Simulation summary

r2SCAN+rVV10 gives Ta3NbNi16Al4 [P-43m] (remark: doubtful: the cell and its end members may not have kept one structure) a mixing energy relative to NbNi₄Al and TaNi₄Al in the F-43m structure of -0.179 meV per atom.